Compound & Symmetry & Case & Functional & Remark & Result & measured \\
\hline
chalcopyrite BeGeAs2 & - & - & HSE06 with spin-orbit coupling where it matters, at 300 K & - & HSE06 hole DOS mass 0.42 m0 & - \\
Sc3GaO6 & Ia-3 & (111) surface & r2SCAN meta-GGA & - & semilocal IP 6.76 eV; CBM depth below vacuum (semi-local functional) 3.46 eV & - \\
tetragonal ZrGdSb & I4/mmm & - & r2SCAN meta-GGA & the magnetic order is undecided & maximum magnetic moment on an individual atom 7.30 Bohr magnetons; Js 0.00 T; abs((N_↑ − N_↓)/(N_↑ + N_↓)) at EF 0.00 %; FM stabilisation energy against the most favourable competing order 0.0 meV per magnetic atom & - \\
tetragonal FeCuYBaO5 & P4mm & - & r2SCAN meta-GGA & - & formation energy from the elements -2.44 eV per atom & - \\
orthorhombic CaSiO3 & Imma & - & HSE06 hybrid DFT & - & formation energy from the elements -2.91 eV per atom & CaSiO3 (β (wollastonite), P-1): formation enthalpy = -378.6 kcal/mol, or -3.284 eV/atom (298 K) \\
cubic Ga2O3 & Ia-3 & - & HSE06 hybrid DFT & - & formation energy from the elements -1.92 eV per atom & Ga2O3 (β, C2/m): formation enthalpy = -260.3 kcal/mol (298 K) \\
Ag2ZnGeTeS3 & Cm & neutral Zn vacancy & r2SCAN+rVV10 & - & change in net magnetic moment per vacancy 0.00 Bohr magnetons & - \\
trigonal SnLuSbO6 & P312 & - & r2SCAN meta-GGA & - & bulk modulus B 164 GPa & - \\
orthorhombic GaCdSbTe & Pmn21 & - & HSE06 hybrid DFT & - & calculated minimum direct energy gap 1.05 eV; calculated electronic band gap Eg with SOC included 0.82 eV & - \\
monoclinic HfTlRbSe3 & P21/m & - & r2SCAN+rVV10 & - & net magnetization 0.00 μB per atom & - \\
cubic AuIrNb6 & Pm-3 & - & r2SCAN meta-GGA & - & calculated energy band gap 0.00 eV & - \\
monoclinic V3InO9 (1 0 1) & C2/c & - & RPBE & relaxed again to a volume 9% larger than its try's & adsorption energy of atomic hydrogen at the GGA-RPBE level -0.54 eV & - \\
orthorhombic ZrGe & Pnma & - & r2SCAN meta-GGA & - & formation energy from the elements -0.88 eV per atom & - \\
SrMn2As2 & I4/mmm & - & r2SCAN meta-GGA & - & ρ 5.28 g/cm³; formation energy ΔEcp relative to the most competing phases -117 meV per atom; E_coh per atom 3.72 eV per atom & - \\
YHTe & P-6m2 & - & r2SCAN meta-GGA & - & net magnetization 0.00 μB per atom & - \\
tetragonal SnAgK & I4/mmm & - & r2SCAN+rVV10 & - & G-modulus 14 GPa; Young modulus 35 GPa & - \\
tetragonal Zn2Mn (1 1 6) & I41/amd & - & RPBE & - & adsorption energy of atomic hydrogen at the GGA-RPBE level -0.44 eV; ΔE_ads(OH) at the RPBE level -0.57 eV; DFT-RPBE adsorption energy of atomic hydrogen minus that of OH 0.13 eV & - \\
monoclinic In2ZnGeN4 & Pc & - & r2SCAN meta-GGA & no self-trapped carrier was found & self-trapping energy of the hole polaron 0.00 eV & - \\
CuSc16Ge7Se32 & P-43m & - & HSEsol & - & volume 24.6 Å³ per atom & - \\
monoclinic TaAlO4 & C2/m & - & r2SCAN+rVV10 & - & ρ 6.44 g/cm³; formation energy ΔEcp relative to the most competing phases 28 meV per atom; E_coh per atom 7.15 eV per atom & TaAlO4 (alumotantite, Pbcn): density = 7.47 g/cm³ \\
monoclinic Ta4Co2Se13 (4 0 -3) & C2/m & nonmagnetic calculation & r2SCAN+rVV10 & - & specific surface energy 0.27 J m-2 & - \\
hexagonal Zr5Sb3Se & P63/mcm & - & r2SCAN+rVV10 & - & elongation of the Wulff shape 1; flatness of the crystal's equilibrium form 1.326; Wulff area fraction of the main facet family 47 %; Wulff-shape surface energy Σγ_hkl A_hkl/ΣA_hkl 1.23 J m-2; formation energy of a 5-nanometer particle -0.783 eV per atom; equilibrium crystal shape (ECS) sphericity Ψ 0.95 & - \\
orthorhombic InMg2PN4 & Pmn21 & - & r2SCANh & - & formation energy from the elements -0.87 eV per atom & - \\
tetragonal Mo5VB4 & P4/m & - & r2SCAN meta-GGA & −2.02 eV on another face & meta-GGA (r2SCAN) adsorption energy for *F -1.762 eV & - \\